{"formula": "one NO molecule on free-standing 1L h-BN with a double-ring V10 pore, its 8 pore-edge atoms each carrying one H", "case": "the relaxed defect's two sides differ, and one is called the upper", "xc": "r2SCAN+rVV10", "remark": "r2SCAN+rVV10 missed its lab check on the few such cases measured", "permeation transition-state energy relative to the gas phase [eV]": 0.055, "adsorption energy (in its physisorption well on the way out below, negative if bound) [eV]": -0.170, "adsorption energy (in its physisorption well on the upper side on the way in, negative if bound) [eV]": -0.158, "barrier to pass through the sheet from its deepest physisorption well [eV]": 0.225}
{"formula": "one Ar atom on free-standing graphene with a four-atom hole (one C and its three neighbours)", "xc": "HSE06-D3(BJ) on r2SCAN+rVV10 geometries", "remark": "r2SCAN+rVV10 missed its lab check on the few such cases measured; partly strain, at r2SCAN+rVV10's lattice constant", "permeation transition-state energy relative to the gas phase [eV]": 4.92}
{"formula": "one Ne atom on free-standing monolayer 1H-MoS2 with two neighbouring S vacancies in the upper face", "xc": "r2SCAN+rVV10", "remark": "r2SCAN+rVV10 missed its lab check on the few such cases measured; bonds of the sheet break open; new bonds form within the sheet", "permeation transition-state energy relative to the gas phase [eV]": 7.32, "activation energy E_a for passing through the sheet, starting from the upper-side physisorption well [eV]": 7.40}